Relaxed structures from a DFT study of interstitial Ga near the interface of amorphous HfO2 on amorphous InGaZn4O7

They can include metastable forms and reference structures, such as a clean host or a free molecule. Learned potentials proposed many of the starting structures, and made any amorphous part.

A periodic cell (Ga12Hf40In11O157Zn44, charge +3), relaxed in HSE06:
264
Lattice="11 0 0 0 11 0 0 0 26.5684" pbc="T T T"
O 4.321 8.709 0.212
O 2.858 6.521 0.59
O 0.203 7.361 0.612
Zn 2.01 8.289 0.827
In 1.423 2.546 0.893
Zn 10.963 10.895 0.933
O 7.108 5.027 0.957
Ga 7.1 7.044 1.031
O 6.704 8.955 0.982
O 9.597 9.55 0.952
O 1.793 10.134 1.063
Zn 9.064 4.993 1.241
Zn 4.93 2.135 1.326
O 5.235 0.277 1.475
O 1.308 4.519 1.48
In 7.831 10.593 1.659
Zn 3.362 10.855 1.937
Zn 3.958 5.847 1.987
O 10.887 1.54 2.08
Zn 10.067 8.013 2.198
O 4.809 3.877 2.252
O 5.613 6.837 2.289
O 8.559 6.784 2.32
O 2.754 1.807 2.369
Zn 5.519 8.746 2.692
O 7.88 1.301 2.784
Zn 6.394 4.926 2.751
O 9.446 4.057 2.89
Ga 9.373 2.258 3.001
Zn 1.189 5.114 3.237
O 6.994 9.738 3.587
Zn 1.085 1.685 3.676
O 4.102 10.102 3.697
In 3.594 3.306 3.802
O 3.174 5.558 3.764
O 10.98 6.492 3.759
O 10.217 9.122 3.956
Zn 5.801 0.221 4.122
In 8.99 5.674 4.196
O 1.627 3.447 4.425
O 7.034 4.799 4.531
O 2.177 8.226 4.614
O 10.129 1.773 4.683
O 4.977 2.055 4.816
Ga 0.359 7.926 4.823
Zn 8.162 8.891 4.842
Zn 10.166 10.872 4.768
O 1.456 0.229 5.021
Ga 2.856 9.909 5.045
Ga 3.309 6.788 5.138
Zn 6.388 3.26 5.463
O 8.192 7.134 5.616
O 4.96 7.343 5.662
Zn 0.941 4.586 5.939
O 9.962 4.907 5.952
Zn 6.438 6.092 6.059
O 8.874 10.292 6.131
Zn 9.594 2.985 6.207
O 6.028 10.853 6.178
O 2.285 5.929 6.477
Zn 4.668 1.227 6.646
Ga 1.225 1.322 6.566
O 0.012 7.844 6.604
O 7.757 2.371 6.68
Zn 5.35 8.976 6.725
O 5.34 4.473 6.825
O 3.448 9.656 6.772
Ga 7.648 0.463 6.894
O 0.497 2.954 6.978
In 9.401 6.545 7.349
O 2.871 1.174 7.357
Zn 10.275 9.521 7.463
O 0.083 0.312 7.605
Zn 3.738 5.178 7.674
O 7.627 5.478 7.969
Zn 1.589 7.27 7.988
O 6.315 8.293 8.297
O 5.26 1.97 8.388
In 6.563 3.622 8.411
Ga 2.674 10.409 8.386
O 7.657 0.212 8.691
O 10.925 5.732 8.686
O 1.372 9.093 8.739
Zn 0.7 3.901 8.759
O 9.368 8.337 8.755
O 3.404 6.839 8.921
O 2.65 4.098 8.98
Zn 3.337 2.277 9.154
Ga 0.245 0.942 9.353
Zn 4.623 8.299 9.437
O 4.178 10.2 9.543
Zn 5.731 0.504 9.569
In 6.774 6.437 9.605
O 2.036 0.713 9.744
O 10.711 2.607 9.785
In 7.706 9.323 9.785
O 5.372 4.876 9.97
O 10.092 10.916 10.308
Zn 8.267 1.336 10.397
O 7.388 3.114 10.365
Ga 10.357 5.974 10.436
In 10.979 9.021 10.379
In 3.351 5.465 10.544
O 8.502 6.123 10.813
O 6.096 7.987 10.812
O 4.107 2.046 10.979
O 0.597 7.174 11.026
O 6.915 10.98 11.051
Zn 5.606 3.303 11.356
O 8.975 8.893 11.472
In 3.346 10.972 11.488
Zn 8.491 4.269 11.584
Zn 10.817 2.632 11.749
O 10.492 4.58 11.652
O 1.6 9.81 11.888
O 2.339 4.579 12.132
O 3.758 6.929 12.053
Zn 2.11 7.968 12.167
Zn 9.416 10.66 12.222
O 9.11 1.628 12.252
Zn 2.81 2.641 12.415
Zn 8.354 7.4 12.525
O 4.728 9.745 12.542
Ga 5.208 7.966 12.553
Zn 6.38 10.809 12.913
O 1.055 1.848 12.973
O 5.175 4.021 13.135
Zn 0.571 5.459 13.084
O 3.774 0.966 13.411
O 6.592 7.05 13.381
O 8.221 4.127 13.51
O 6.577 1.638 13.749
Zn 3.515 5.086 13.672
Zn 1.056 10.902 13.7
Ga 8.302 2.302 13.823
O 9.607 6.676 13.848
O 1.426 7.136 13.76
O 10.227 10.003 13.845
Zn 6.532 5.104 13.931
Zn 10.784 8.154 14.311
O 7.184 9.62 14.262
O 3.002 3.196 14.433
O 10.954 4.284 14.635
Zn 4.098 10.283 14.576
Hf 4.855 2.243 14.678
O 4.55 8.221 14.696
O 2.211 9.756 14.871
Hf 1.172 2.718 14.994
O 9.323 1.551 15.149
Hf 9.312 5.297 15.337
Hf 8.763 10.358 15.348
Hf 2.605 7.741 15.401
O 3.13 5.782 15.456
Hf 6.531 7.868 15.499
O 1.001 0.89 15.611
O 7.292 5.919 15.583
O 4.803 0.691 15.994
O 5.147 3.789 16.031
O 0.672 7.976 16.138
O 8.498 8.372 16.078
O 8.235 3.802 16.218
O 7.573 0.484 16.545
O 10.274 10.028 16.591
O 1.855 3.339 16.829
Hf 1.336 10.294 16.856
O 5.418 6.57 17.015
O 5.91 9.105 17.002
Hf 3.423 4.642 17.116
O 9.849 6.06 17.124
Hf 8.775 2.098 17.178
O 2.934 8.764 17.177
Hf 6.626 4.738 17.353
Hf 10.1 8.076 17.417
Hf 5.876 0.066 17.644
O 1.959 0.7 18.099
O 10.275 3.537 18.076
Hf 4.51 7.933 18.179
O 10.168 1.048 18.274
O 7.269 2.849 18.287
O 3.017 6.224 18.343
Hf 0.926 2.31 18.516
O 4.916 4.259 18.498
O 0.353 9.398 18.618
O 7.718 5.842 18.753
O 8.794 8.669 18.921
O 4.738 9.888 18.946
O 7.498 0.248 19.009
O 5.108 1.496 19.213
Hf 9.592 5.127 19.186
O 2.342 3.788 19.257
O 0.345 6.852 19.379
Hf 9.389 10.623 19.551
O 5.655 7.429 19.851
Hf 4.212 3.225 20.079
Hf 1.901 5.692 20.072
Hf 7.226 1.977 20.237
Hf 7.69 7.672 20.263
Hf 1.085 8.763 20.34
O 8.645 3.659 20.351
O 0.615 1.988 20.523
Hf 4.387 10.96 20.549
O 2.42 10.302 20.641
O 2.781 7.583 20.657
O 9.005 1.155 20.797
O 10.929 4.68 20.788
O 9.011 6.416 20.959
O 10.899 10.326 21.039
O 5.95 3.418 21.071
O 3.382 1.647 21.237
O 3.618 5.024 21.206
O 8.381 9.518 21.305
O 6.201 0.534 21.422
Hf 9.973 2.788 21.56
Hf 4.721 7.379 21.693
Hf 1.586 0.747 21.823
O 4.805 9.447 21.858
O 0.022 8.004 22.086
O 6.759 7.938 22.164
O 1.441 5.966 22.309
Hf 10.273 5.939 22.464
Hf 6.697 10.02 22.635
O 8 2.584 22.678
O 5.701 5.903 22.832
O 10.808 1.101 22.934
O 1.716 3.215 22.864
Hf 6.568 4.061 22.903
Hf 9.981 9.855 22.869
Hf 2.915 4.654 23.099
O 1.542 9.825 23.134
O 10.359 3.986 23.298
O 3.652 7.528 23.414
O 4.588 3.461 23.469
O 8.244 5.486 23.461
Hf 1.619 7.744 23.465
O 8.351 10.869 23.558
O 8.915 8.216 23.798
O 2.335 1.121 23.889
Hf 7.125 7.115 24.11
O 5.843 0.661 24.168
Hf 0.454 2.441 24.375
Hf 4.226 1.747 24.527
O 0.053 6.772 24.502
O 6.093 8.941 24.512
Hf 7.863 1.487 24.639
O 2.519 5.815 24.762
O 7.003 3.419 24.861
Zn 9 4.245 24.878
O 10.732 9.759 24.886
Hf 1.84 10.504 25.122
O 9.571 2.294 25.215
O 2.139 8.471 25.318
O 5.67 6.236 25.498
Hf 3.962 7.26 25.492
O 1.523 3.598 25.643
O 3.761 0.047 25.665
Hf 9.889 8.124 25.68
O 0.826 1.041 26.041
O 8.11 7.224 26.004
Hf 5.605 10.167 26.119
O 4.56 2.826 26.156
Zn 5.882 4.343 26.158
O 7.358 0.377 26.293
O 10.104 4.967 26.268
Hf 1.048 5.551 26.266

A periodic cell (Ga12Hf40In11O157Zn44, charge +3), relaxed in HSE06:
264
Lattice="11 0 0 0 11 0 0 0 26.5684" pbc="T T T"
O 4.328 8.696 0.129
O 2.846 6.498 0.582
O 0.19 7.326 0.614
Zn 1.99 8.26 0.828
O 6.763 8.949 0.826
In 1.423 2.523 0.894
O 7.07 5.063 0.955
Ga 7.067 7.098 1.05
O 9.603 9.528 0.962
Zn 10.97 10.869 0.955
O 1.813 10.105 1.093
Zn 9.022 5.005 1.218
Zn 4.9 2.139 1.333
O 1.289 4.496 1.472
O 5.289 0.342 1.727
In 7.785 10.514 1.68
Zn 3.958 5.84 1.97
Zn 3.408 10.783 1.973
O 10.871 1.526 2.084
O 4.78 3.905 2.245
Zn 10.055 7.995 2.198
O 5.6 6.845 2.336
O 8.538 6.781 2.325
O 2.742 1.788 2.379
Zn 6.38 4.928 2.744
O 7.918 1.152 2.909
O 9.351 4.025 2.868
Ga 9.354 2.226 3.01
Zn 1.175 5.122 3.216
Zn 5.438 8.415 3.448
O 6.96 9.613 3.609
Zn 1.08 1.684 3.675
O 3.138 5.578 3.741
In 3.57 3.313 3.788
O 10.953 6.491 3.751
O 4.076 10.036 3.777
Zn 5.798 0.263 3.863
O 10.185 9.125 3.968
In 8.974 5.657 4.186
O 1.608 3.46 4.415
O 7.012 4.818 4.527
O 2.122 8.236 4.619
O 10.14 1.794 4.695
O 4.965 2.101 4.801
Ga 0.316 7.922 4.83
Zn 10.146 10.891 4.764
Zn 8.203 8.9 4.866
O 1.429 0.231 5.035
Ga 3.259 6.806 5.105
Ga 2.809 9.909 5.091
O 4.977 7.479 5.36
Zn 6.372 3.282 5.463
O 8.17 7.124 5.628
Zn 0.944 4.592 5.93
O 9.963 4.912 5.944
Zn 6.416 6.145 6.011
O 8.875 10.309 6.144
O 6.014 10.868 6.121
Zn 9.591 2.993 6.214
O 2.302 5.944 6.466
Zn 4.666 1.228 6.593
Ga 1.215 1.331 6.574
O 10.987 7.845 6.614
O 7.744 2.387 6.677
Zn 5.35 9.038 6.693
O 5.358 4.59 6.821
O 3.417 9.593 6.804
Ga 7.614 0.471 6.867
O 0.506 2.971 6.987
O 2.876 1.147 7.336
In 9.396 6.538 7.353
Zn 10.264 9.534 7.48
O 0.07 0.329 7.613
Zn 3.73 5.189 7.689
O 7.688 5.441 8.022
Zn 1.564 7.274 8.012
O 6.259 8.228 8.219
O 5.252 2.001 8.347
In 6.574 3.635 8.402
Ga 2.664 10.406 8.394
O 7.612 0.202 8.668
O 10.946 5.755 8.689
O 1.339 9.108 8.747
Zn 0.704 3.914 8.766
O 9.337 8.345 8.759
O 3.378 6.842 8.911
O 2.655 4.101 8.982
Zn 3.34 2.277 9.137
Ga 0.242 0.957 9.357
Zn 4.612 8.295 9.406
Zn 5.723 0.531 9.548
O 4.179 10.204 9.54
In 6.787 6.442 9.594
O 2.035 0.725 9.736
O 10.713 2.623 9.789
In 7.697 9.338 9.788
O 5.377 4.889 9.969
O 10.07 10.941 10.303
Zn 8.267 1.341 10.402
O 7.388 3.115 10.365
Ga 10.359 5.988 10.439
In 10.963 9.042 10.395
In 3.36 5.474 10.548
O 8.508 6.135 10.825
O 6.128 8.027 10.768
O 6.908 0.003 11.044
O 4.114 2.05 10.964
O 0.586 7.195 11.034
Zn 5.61 3.309 11.354
O 8.977 8.916 11.479
In 3.357 10.978 11.484
Zn 8.497 4.273 11.577
O 10.504 4.591 11.649
Zn 10.818 2.643 11.754
O 1.599 9.834 11.886
O 3.77 7.002 11.966
O 2.363 4.595 12.147
Zn 2.111 7.988 12.156
Zn 9.417 10.679 12.236
O 9.112 1.64 12.261
Zn 2.817 2.643 12.412
Zn 8.371 7.409 12.524
Ga 5.227 7.986 12.52
O 4.746 9.76 12.542
Zn 6.393 10.827 12.913
O 1.06 1.855 12.969
O 5.176 4.024 13.136
Zn 0.575 5.471 13.087
O 3.784 0.972 13.402
O 6.596 7.06 13.355
O 8.226 4.137 13.504
Zn 3.512 5.047 13.716
Zn 1.066 10.905 13.698
O 6.586 1.648 13.759
Ga 8.309 2.314 13.835
O 9.62 6.683 13.846
O 1.444 7.142 13.751
O 10.235 10.008 13.848
Zn 6.537 5.115 13.913
Zn 10.797 8.159 14.312
O 7.194 9.626 14.257
O 2.998 3.181 14.44
O 10.955 4.287 14.63
Zn 4.106 10.281 14.571
Hf 4.859 2.24 14.685
O 4.556 8.217 14.69
O 2.22 9.754 14.867
Hf 1.161 2.712 14.995
O 9.34 1.562 15.155
Hf 9.312 5.3 15.333
Hf 2.616 7.74 15.397
Hf 8.772 10.358 15.352
O 3.122 5.777 15.473
Hf 6.535 7.875 15.489
O 1.008 0.881 15.606
O 7.291 5.924 15.566
O 4.807 0.684 15.99
O 5.138 3.787 16.035
O 0.68 7.975 16.135
O 8.505 8.372 16.073
O 8.232 3.804 16.212
O 7.577 0.489 16.538
O 10.281 10.024 16.595
O 1.845 3.331 16.825
Hf 1.344 10.287 16.855
O 5.427 6.572 17.01
O 5.918 9.105 16.997
Hf 3.411 4.635 17.137
O 9.849 6.058 17.119
Hf 8.778 2.102 17.182
O 2.942 8.761 17.174
Hf 6.624 4.74 17.347
Hf 10.107 8.072 17.418
Hf 5.884 0.065 17.644
O 1.963 0.694 18.097
O 10.275 3.534 18.072
Hf 4.519 7.93 18.175
O 10.171 1.044 18.273
O 7.271 2.854 18.286
O 3.023 6.227 18.355
Hf 0.923 2.3 18.516
O 4.92 4.261 18.499
O 0.363 9.389 18.621
O 7.72 5.843 18.751
O 8.796 8.665 18.916
O 4.747 9.883 18.945
O 7.508 0.251 19.003
O 5.112 1.49 19.204
O 2.347 3.788 19.235
Hf 9.595 5.123 19.186
O 0.343 6.84 19.375
Hf 9.394 10.617 19.556
O 5.649 7.42 19.851
Hf 4.213 3.216 20.075
Hf 1.895 5.685 20.079
Hf 7.232 1.977 20.237
Hf 7.69 7.659 20.253
Hf 1.091 8.762 20.348
O 8.65 3.654 20.352
O 0.616 1.976 20.52
Hf 4.394 10.956 20.547
O 2.773 7.567 20.685
O 2.427 10.297 20.654
O 9.009 1.151 20.8
O 10.929 4.668 20.787
O 9.017 6.411 20.953
O 10.905 10.319 21.045
O 5.947 3.411 21.07
O 3.387 1.645 21.226
O 3.596 4.98 21.218
O 8.389 9.516 21.297
O 6.208 0.532 21.412
Hf 9.977 2.782 21.563
Hf 4.727 7.379 21.702
Hf 1.596 0.752 21.836
O 4.821 9.442 21.853
O 0.026 7.991 22.087
O 6.771 7.926 22.153
O 1.431 5.939 22.312
Hf 10.265 5.931 22.469
Hf 6.724 10.012 22.612
O 7.995 2.581 22.677
O 1.686 3.142 22.839
O 5.704 5.896 22.822
O 10.812 1.077 22.944
Hf 6.555 4.05 22.903
Hf 10.002 9.852 22.887
Hf 2.876 4.596 23.095
O 1.536 9.811 23.147
O 10.359 3.973 23.308
O 8.246 5.474 23.446
O 3.655 7.541 23.421
O 4.572 3.447 23.483
Hf 1.618 7.724 23.465
O 8.36 10.862 23.569
O 8.925 8.211 23.797
O 2.37 1.083 23.904
Hf 7.139 7.1 24.109
O 5.842 0.647 24.158
Hf 0.435 2.41 24.39
O 0.04 6.751 24.502
O 6.136 8.953 24.474
Hf 4.239 1.73 24.56
Hf 7.847 1.474 24.653
O 2.496 5.791 24.739
O 7.002 3.415 24.863
Zn 8.99 4.23 24.87
O 10.737 9.754 24.9
Hf 1.864 10.483 25.145
O 9.564 2.271 25.221
O 2.113 8.444 25.325
O 5.67 6.233 25.472
Hf 3.947 7.221 25.481
O 1.536 3.57 25.63
Hf 9.883 8.111 25.684
O 3.781 0.076 25.755
O 8.129 7.166 25.996
O 0.829 1.013 26.052
Hf 5.646 10.102 26.082
O 4.568 2.837 26.175
Zn 5.879 4.349 26.154
O 7.317 0.421 26.331
O 10.101 4.916 26.271
Hf 1.032 5.525 26.254

A periodic cell (Ga12Hf40In11O157Zn44, charge +2, net moment 1 μB), relaxed in HSE06:
264
Lattice="11 0 0 0 11 0 0 0 26.5684" pbc="T T T"
O 4.322 8.695 0.184
O 2.854 6.512 0.578
O 0.199 7.354 0.595
Zn 2.006 8.279 0.824
In 1.435 2.546 0.89
O 7.104 5.029 0.949
O 9.603 9.539 0.942
Zn 10.967 10.891 0.947
Ga 7.099 7.048 1.036
O 6.696 8.956 0.991
O 1.799 10.127 1.046
Zn 9.061 4.993 1.237
Zn 4.887 2.134 1.34
O 5.221 0.273 1.431
O 1.291 4.522 1.463
In 7.835 10.588 1.659
Zn 3.955 5.844 1.984
Zn 3.363 10.847 1.951
O 10.903 1.539 2.076
O 4.795 3.888 2.239
Zn 10.076 8.004 2.204
O 5.612 6.838 2.285
O 8.558 6.784 2.305
O 2.776 1.808 2.353
O 7.89 1.313 2.748
Zn 6.389 4.918 2.747
Zn 5.53 8.734 2.737
O 9.46 4.062 2.879
Ga 9.383 2.261 2.995
Zn 1.183 5.114 3.229
O 7.007 9.749 3.592
Zn 1.098 1.691 3.68
O 10.977 6.516 3.725
O 4.118 10.095 3.695
In 3.612 3.319 3.835
O 3.166 5.57 3.755
O 10.222 9.13 3.948
Zn 5.817 0.223 4.151
In 8.998 5.675 4.192
O 1.618 3.462 4.4
O 7.046 4.8 4.52
O 2.185 8.231 4.601
O 10.13 1.779 4.676
O 5.005 2.04 4.814
Ga 0.367 7.932 4.814
Zn 8.18 8.897 4.847
Zn 10.188 10.877 4.774
O 1.464 0.23 5.021
Ga 2.869 9.908 5.05
Ga 3.32 6.794 5.131
Zn 6.409 3.259 5.463
O 8.202 7.136 5.613
O 4.98 7.353 5.634
Zn 0.961 4.588 5.933
O 9.982 4.914 5.943
Zn 6.446 6.091 6.055
O 8.894 10.293 6.136
Zn 9.61 2.99 6.206
O 6.042 10.845 6.198
O 2.301 5.938 6.478
Ga 1.243 1.321 6.571
O 0.026 7.846 6.598
Zn 4.686 1.242 6.653
O 7.776 2.372 6.693
Zn 5.368 8.972 6.719
O 5.356 4.474 6.826
O 3.453 9.633 6.779
Ga 7.667 0.464 6.9
O 0.516 2.957 6.976
In 9.415 6.543 7.346
O 2.887 1.158 7.367
Zn 10.293 9.522 7.459
O 0.1 0.313 7.614
Zn 3.747 5.167 7.67
O 7.648 5.476 7.972
Zn 1.614 7.28 7.971
O 6.332 8.29 8.301
O 5.267 1.97 8.406
In 6.593 3.612 8.404
Ga 2.686 10.406 8.388
O 7.674 0.212 8.7
O 10.929 5.729 8.696
Zn 0.707 3.902 8.754
O 9.393 8.346 8.766
O 1.387 9.09 8.75
O 3.412 6.839 8.929
O 2.657 4.096 8.984
Zn 3.349 2.277 9.161
Ga 0.258 0.942 9.361
Zn 4.632 8.299 9.42
Zn 5.746 0.492 9.563
In 6.774 6.428 9.6
O 4.188 10.198 9.553
O 2.048 0.712 9.758
O 10.722 2.608 9.791
In 7.715 9.317 9.782
O 5.374 4.873 9.989
O 10.109 10.919 10.325
Zn 8.273 1.337 10.397
O 7.397 3.114 10.382
Ga 10.357 5.971 10.44
In 10.977 9.012 10.371
In 3.355 5.462 10.544
O 8.501 6.128 10.826
O 6.089 7.981 10.815
O 4.1 2.054 11
O 0.59 7.172 11.051
O 6.923 10.977 11.059
Zn 5.607 3.306 11.352
O 8.973 8.895 11.481
In 3.351 10.974 11.488
Zn 8.488 4.271 11.59
O 10.487 4.58 11.665
Zn 10.816 2.633 11.75
O 1.609 9.81 11.906
O 2.328 4.584 12.137
O 3.757 6.904 12.098
Zn 2.111 7.965 12.169
Zn 9.417 10.66 12.223
O 9.113 1.628 12.263
Zn 2.805 2.649 12.416
Zn 8.35 7.395 12.521
Ga 5.211 7.964 12.536
O 4.726 9.74 12.555
Zn 6.381 10.807 12.913
O 1.053 1.852 12.984
O 5.178 4.018 13.147
Zn 0.584 5.459 13.079
O 3.774 0.963 13.427
O 6.585 7.057 13.393
O 8.224 4.132 13.525
Zn 3.524 5.108 13.659
Zn 1.059 10.901 13.694
O 6.578 1.636 13.76
Ga 8.3 2.303 13.824
O 1.419 7.144 13.77
Zn 6.531 5.109 13.934
O 9.593 6.684 13.86
O 10.224 10.01 13.854
Zn 10.777 8.158 14.308
O 7.174 9.625 14.276
O 3.003 3.205 14.436
O 10.958 4.291 14.643
Zn 4.098 10.284 14.583
Hf 4.853 2.247 14.676
O 4.542 8.233 14.727
O 2.205 9.766 14.886
Hf 1.173 2.723 14.993
O 9.316 1.556 15.159
Hf 9.308 5.297 15.334
Hf 2.599 7.747 15.404
Hf 8.758 10.364 15.35
O 3.127 5.788 15.455
Hf 6.526 7.873 15.5
O 0.992 0.901 15.624
O 7.286 5.923 15.59
O 4.802 0.7 16.005
O 5.145 3.793 16.038
O 0.665 7.986 16.142
O 8.492 8.377 16.083
O 8.229 3.808 16.228
O 7.569 0.486 16.552
O 10.263 10.034 16.6
O 1.858 3.343 16.832
Hf 1.326 10.297 16.857
O 5.41 6.567 17.02
O 5.91 9.105 17.014
Hf 3.423 4.649 17.11
O 9.842 6.061 17.124
Hf 8.77 2.102 17.182
O 2.921 8.764 17.188
Hf 6.621 4.74 17.355
Hf 10.092 8.077 17.417
Hf 5.871 0.069 17.648
O 1.956 0.698 18.104
O 10.274 3.54 18.074
Hf 4.503 7.936 18.177
O 10.163 1.052 18.276
O 7.262 2.85 18.292
O 3.009 6.222 18.346
Hf 0.923 2.311 18.512
O 4.91 4.263 18.502
O 0.343 9.399 18.622
O 7.713 5.849 18.758
O 8.785 8.669 18.919
O 4.729 9.891 18.948
O 7.493 0.25 19.015
O 5.101 1.497 19.214
Hf 9.591 5.13 19.185
O 2.333 3.785 19.263
O 0.336 6.85 19.373
Hf 9.383 10.623 19.55
O 5.644 7.428 19.848
Hf 4.206 3.225 20.078
Hf 1.89 5.69 20.072
Hf 7.223 1.979 20.244
O 8.644 3.661 20.346
Hf 7.682 7.667 20.257
Hf 1.081 8.765 20.34
O 0.609 1.986 20.517
O 2.414 10.304 20.644
Hf 4.381 10.961 20.551
O 2.771 7.58 20.662
O 9.004 1.157 20.796
O 10.924 4.68 20.784
O 9.007 6.417 20.959
O 10.893 10.327 21.037
O 5.942 3.42 21.07
O 3.378 1.648 21.238
O 3.606 5.019 21.209
O 8.376 9.515 21.3
O 6.195 0.534 21.422
Hf 9.972 2.791 21.558
Hf 4.714 7.374 21.692
Hf 1.579 0.753 21.825
O 4.801 9.444 21.854
O 0.019 8.002 22.077
O 6.753 7.934 22.156
O 1.43 5.96 22.304
Hf 10.26 5.942 22.472
Hf 6.695 10.014 22.631
O 7.989 2.587 22.666
O 1.692 3.196 22.841
O 5.695 5.901 22.82
O 10.798 1.1 22.929
Hf 6.555 4.059 22.905
Hf 9.978 9.85 22.867
Hf 2.891 4.636 23.094
O 1.531 9.822 23.13
O 10.349 3.987 23.297
O 3.649 7.534 23.411
O 4.571 3.458 23.464
O 8.233 5.482 23.457
Hf 1.614 7.739 23.459
O 8.348 10.869 23.547
O 8.913 8.209 23.786
O 2.323 1.119 23.887
Hf 7.117 7.116 24.106
O 5.841 0.667 24.16
Hf 0.442 2.432 24.378
Hf 4.219 1.74 24.526
O 0.04 6.769 24.487
O 6.107 8.947 24.498
Hf 7.852 1.477 24.639
O 2.503 5.812 24.745
O 6.993 3.412 24.859
Zn 8.985 4.238 24.875
O 10.721 9.758 24.878
Hf 1.833 10.497 25.122
O 9.561 2.29 25.21
O 2.124 8.462 25.312
O 5.663 6.225 25.478
Hf 3.954 7.244 25.484
O 3.756 0.029 25.639
O 1.525 3.593 25.626
Hf 9.881 8.126 25.681
O 0.821 1.038 26.037
O 8.099 7.232 25.997
Hf 5.6 10.162 26.126
O 4.547 2.818 26.15
Zn 5.874 4.332 26.167
O 7.37 0.358 26.279
O 10.094 4.965 26.254
Hf 1.037 5.546 26.257
